DFT results

formula	case	theory	⟨Fe–C⟩ [Å]	⟨Fe–Ge⟩ [Å]	shortest intermolecular chlorine–hydrogen contact distance [Å]	shortest intermolecular oxygen–hydrogen contact distance [Å]	closest intermolecular C···C contact [Å]	shortest intermolecular iron–oxygen contact distance [Å]
solid Fe(C11H23ClGeN2)(CO)4 (C11H23ClGeN2 has SMILES CC(C)[N]1C(C(C)(C)C)=[N+](C(C)C)[Ge-]1[Cl])	8-formula-unit primitive cell of the Pbca molecular solid	rev-vdW-DF2	1.773	2.302	2.76	2.53	3.45	4.39